{"compound": "Fe2RuAl3", "space_group": "P4/mmm, No. 123", "system": "no spin", "method": "DFT (r2SCAN)", "density [g/cm³]": 6.71, "cohesive energy [eV/atom]": 4.67, "states at Fermi level [per eV per atom]": 1.176}
{"compound": "MgInSiN3", "space_group": "P21", "method": "DFT (r2SCAN)", "density [g/cm³]": 4.77, "energy above competing phases [meV/atom]": 74, "cohesive energy [eV/atom]": 4.73}
{"compound": "niobium dioxide (NbO2)", "space_group": "Immm, No. 71", "system": "element: Ca", "method": "r²SCANh", "mean binding energy of Ca in the voids [eV]": 4.73, "mean voltage on filling with Ca [V]": 2.37, "swelling on filling with Ca [%]": -0.4, "calculated band gap once filled with Ca [eV]": 0.20}
{"compound": "cubic barium fluoride", "system": "(110) slab", "method": "DFT (r2SCAN)", "surface energy [J/m2]": 0.5, "experiment": "BaF2 (Fm-3m): surface energy = 0.28 J/m² (experimental)"}
{"compound": "KMgAs", "space_group": "P4/nmm, No. 129", "method": "r²SCAN+rVV10", "volume [Å³/atom]": 26}
{"compound": "Na4Mg4Pb3", "space_group": "C2/m", "method": "DFT (r2SCAN)", "density [g/cm³]": 4.53, "cohesive energy [eV/atom]": 1.99, "states at Fermi level [per eV per atom]": 0.055}
{"compound": "MgSnO", "space_group": "Pmma, No. 51", "method": "r²SCAN+rVV10", "volume [Å³/atom]": 15}
{"compound": "Ce2Co12P7", "space_group": "P-6, No. 174", "method": "DFT (r2SCAN)", "density [g/cm³]": 7.88, "energy above competing phases [meV/atom]": 2, "cohesive energy [eV/atom]": 4.91, "states at Fermi level [per eV per atom]": 0.43}
{"compound": "AuRhGe2S6", "space_group": "Pc, No. 7", "method": "r²SCAN+rVV10", "density [g/cm³]": 5.06, "energy above competing phases [meV/atom]": 38, "cohesive energy [eV/atom]": 4.02}
{"compound": "Bi2RuO5", "space_group": "P21/c", "method": "a test of r²SCAN's magnetic order (no splitting calculated)", "remark": "not an altermagnet", "mean altermagnetic splitting in HSE06 [eV]": 0.000}
{"compound": "nitinol (TiNi)", "space_group": "P31m, No. 157", "method": "r²SCAN, harmonic", "lowest optical phonon at Γ (negative if imaginary) by r2SCAN [cm⁻¹]": 78, "highest phonon at Γ without the LO shift by r2SCAN [cm⁻¹]": 273, "lowest phonon among the waves that double the cell (negative if imaginary) by r2SCAN [cm⁻¹]": 14, "most imaginary phonon (negative, or 0 if there is none) by r2SCAN [cm⁻¹]": 0, "top of the phonon spectrum by r2SCAN [cm⁻¹]": 306, "mean phonon frequency by r2SCAN [cm⁻¹]": 176}
{"compound": "Mn3Cu3Ge2", "space_group": "P-6m2, No. 187", "method": "DFT (r2SCAN)", "shear modulus [GPa]": 50, "Young's modulus [GPa]": 127}